First-principles data

When cadmium selenide (CdSe) [P6$_{3}$/mmc] (C2/m starting geometry) is calculated with DFT-PBEsol (remark: doubtful: it includes the strain energy of another functional's geometry), the energy per atom referenced to the NiAs-type structure is -29.93 meV atom⁻¹.